Computed values

HSE06 gives ordered Hf$_{0.25}$Ti$_{0.75}$Zn (I4/mmm) a calculated VBM–CBM gap of 0.0 eV.